Calculated properties

| Crystal | Symmetry | Case | Theory | Result |
|---|---|---|---|---|
| GaAlP2 (gallium aluminum phosphide) | P-4m2, No. 115 | silicon incorporated on the aluminum sublattice | HSE | transition level above valence band (+1/0) 2.22 eV; transition level below conduction band (+1/0) 0.07 eV |
| Ba2LaAg5S6 (barium lanthanum silver sulfide) | C2/m, No. 12 | hydrogen interstitial | HSE | transition level above valence band (+1/-1) 1.49 eV; transition level below conduction band (+1/-1) 0.76 eV |
| Cd7ZnTe8 (cadmium zinc telluride) | F-43m, No. 216 | nitrogen incorporated on the tellurium sublattice, site 16e at 0.87 0.87 0.87 | r2SCAN+rVV10 with HSE06 band edges | transition level above valence band (0/-1) 0.08 eV; transition level below conduction band (0/-1) 1.53 eV |
| xenotime-type ScPO4 | - | chlorine incorporated on the oxygen sublattice | r2SCAN with HSE06 band edges | transition level above valence band (+1/-1) 4.40 eV; transition level below conduction band (+1/-1) 2.30 eV |